WC-type TaN with Si substituted on Ta sites at the (10-12) twin boundary, Ta substitutional site, 1.6 Å off the boundary plane, 1 solute/0.69 nm²; r2SCAN (remark: not checked against measurements); segregation energy from substitutional solution in the TaN bulk (negative when the solute is bound) -0.37 eV